Formula  Symmetry  System  Functional  Remark  E<sub>vac</sub> − E<sub>VBM</sub> [eV]  experiment
Pb3SeTe2  P-3m1  (10-10) surface, 7.8 Å film  LDA  -  4.91  -
SnSe<sub>2</sub>  -  freestanding sheet  PBEsol  -  5.97  -
In<sub>2</sub>Ga<sub>2</sub>P<sub>3</sub>As  R3m  (11-20) facet, thickness t = 8.2 Å  HSE06  -  5.61  -
In<sub>5</sub>P<sub>3</sub>Sb<sub>2</sub>  I-4m2  (100) facet, thickness t = 4.3 Å  r2SCAN  -  4.95  -
InBP2  P3m1  (11-20) surface, 3.7 Å film  PBE+D3(BJ)  -  5.27  -
norsethite BaMgC<sub>2</sub>O<sub>6</sub>  R-3m  (11-20) facet, thickness t = 7.5 Å  PBE0@PBE  -  8.21  -
MgS<sub>2</sub>  R-3m  (11-20) facet, thickness t = 3.9 Å  r2SCAN  -  5.86  -
SnSiO<sub>4</sub>  Pc  (010) facet, thickness t = 16.0 Å  PBEsol  -  8.29  -
4H-ZnSe  P63mc  (10-10) surface, 6.9 Å film  r2SCAN  -  5.88  ZnSe (F-43m): ionisation energy = 6.82 eV (vacuum-cleaved surface)
In<sub>3</sub>P<sub>2</sub>As  P3m1  (11-20) facet, thickness t = 6.2 Å  PBEsol  -  5.06  -
AuInAsCl  Pmn2<sub>1</sub>  (100) facet, thickness t = 8.1 Å  LDA  -  5.77  -
Bi<sub>2</sub>InSbS<sub>2</sub>Te<sub>4</sub>  Pm  freestanding sheet, 3 monolayers  LDA  doubtful  4.93  -